Calculated properties

crystal & space group & case & method & result \\
\hline
Cu3FeS4 & I-42m & (001) surface, outermost layer a half-occupied layer of Cu, subsurface 2 S & r2SCAN meta-GGA & Δz of surface Cu (positive away from the slab center) -2.00 Å \\
Ba2ZnF6 & Cmce & (110) surface, outermost layer F, subsurface Ba & r2SCAN meta-GGA & Δz of surface F (positive away from the slab center) -0.28 Å \\
Heusler Co2NbGa & - & (100) surface, outermost layer a half-occupied layer of Co, subsurface NbGa & r2SCAN meta-GGA & Δz of surface Co (positive away from the slab center) -0.24 Å \\
ullmannite-type PdSbS & - & (210) surface, outermost layer S (out of Sb2S2), subsurface a half-occupied layer of Pd, Sb2S (out of Sb2S2) and Pd & r2SCAN meta-GGA & Δz of surface S (positive away from the slab center) -0.09 Å \\
Hf3Fe2Si3 & Cmcm & (021) surface, outermost layer HfFe, subsurface Si & r2SCAN meta-GGA & Δz of surface Hf (positive away from the slab center) -0.19 Å; Δz of surface Fe (positive away from the slab center) -0.05 Å \\
La9Al3O2 & P-3m1 & (10-10) surface, outermost layer a half-occupied layer of LaAl, subsurface 2 La & r2SCAN meta-GGA & Δz of surface Al (positive away from the slab center) -0.47 Å; Δz of surface La (positive away from the slab center) -0.17 Å \\
Ca3Ti2O7 & I4/mmm & (100) surface, outermost layer Ca3Ti2O7, subsurface Ca3Ti2O7 & r2SCAN meta-GGA & Δz of surface Ti (positive away from the slab center) -0.10 Å \\
ABW-type LiZnPO4·H2O & - & (110) surface, outermost layer a half-occupied layer of Li2H4, subsurface O & r2SCAN meta-GGA & Δz of surface H (positive away from the slab center) 0.13 Å; Δz of surface Li (positive away from the slab center) -0.16 Å \\
ordered Sc2Se0.5S2.5 & C2/m & (001) surface, outermost layer a half-occupied layer of S, subsurface S and Sc & r2SCAN meta-GGA & Δz of surface S (positive away from the slab center) -0.18 Å \\
tantala & Pbam & (110) surface, outermost layer O, subsurface O and Ta & r2SCAN meta-GGA & Δz of surface O (positive away from the slab center) 0.22 Å \\
Ba2Bi2O2S3 & C2/m & (010) surface, ending in Ba2Bi2O2S3 over Ba2Bi2O2S3 & r2SCAN+rVV10 & Δz of surface Bi (positive away from the slab center) -0.17 Å; Δz of surface O (positive away from the slab center) 0.08 Å; Δz of surface Ba (positive away from the slab center) 0.04 Å \\
ZrRhSi & Pnma & (100) surface, outermost layer Zr, subsurface Rh & r2SCAN meta-GGA & Δz of surface Zr (positive away from the slab center) -0.21 Å \\